Within HSE06, the Ba-Zn-In compound Ba$_4$ZnIn (space group #123) (remark: doubtful: it includes the strain energy of another functional's geometry) is found to have an energy of formation of -0.25 eV/atom.
Al$_4$Ga$_2$Sb$_5$As (space group #146) was studied in PBEsol, where its energy of formation equals -0.16 eV/atom.